Formula, Symmetry, Case, Method, Ionization potential [eV]
tetragonal YAuO, P4/nmm, "(100) face, 3.8 Å thick", HISS+SOC, 5.96
monoclinic CaBi2O4, C2/m, "(010) face, 8.8 Å thick", HSE06, 5.52
rhenium ditelluride, -, "neutral vacancy on the tellurium sublattice (site 3 of 4) in a sheet, periodic cell with 36 atoms", PBEsol, 4.48
rhombohedral Cs2K2HgSb2, R-3m, "(11-20) face, 12.2 Å thick", LDA, 2.37
orthorhombic BeSiN2, Pna21, "(010) surface, 8.6 Å film", rSCAN, 6.65
AcLaS4, -, "(010) film, about 8 Å thick (on the ordered crystal's own axes)", SOGGA, 4.31
orthorhombic Cu2SnS2Se, Cmc21, "(110) face, 5.8 Å thick", optB86b-vdW, 5.21
SrSnS2, Cm, "(010) surface, 8.8 Å film", r2SCAN, 3.68
tetragonal ordered Mg0.2Hg0.8Se, I-4m2, "(100) face, 6.5 Å thick", BEEF-vdW, 5.49
cubic PbF3, Fm-3m, "(001) face, 13.5 Å thick", r2SCAN+rVV10+SOC, 8.36
M-dysprosium niobate, -, "(010) face, 5.5 Å thick", r2SCAN, 6.31
trigonal SrCu2Se2, P-3m1, "(11-20) face, 8.2 Å thick", HISS, 4.63